With hybrid DFT (HSE06), we obtain for intermetallic Ca2AuPd [P4/mmm] a θD from elastic constants of 222.1 K.

Calculations on Ti5Nb [P6/mmm] with DFT (PBEsol) yield a θD from elastic constants of 363.4 K.

With DFT (PBEsol), we obtain for In6PAs5 [C222] a θD from elastic constants of 244.8 K.

With HSE06+D3(BJ), we obtain for Y2OS2 [Cmc21] a θD from elastic constants of 416.1 K.

With DFT (PBEsol), we obtain for the lithium mercury aluminum selenide LiHg2AlSe4 [I-4] a θD from elastic constants of 181.7 K.

With DFT (PBEsol), we obtain for the rhodium zinc silicide Rh2ZnSi [P4/mmm] a θD from elastic constants of 400.3 K.

Calculations on Ta2VCo3 [R-3m] with hybrid DFT (HSE06) yield a θD from elastic constants of 449.7 K.

Calculations on the platinum aluminum silicide PtAlSi [F-43m] with DFT (PBEsol) yield a θD from elastic constants of 286.9 K.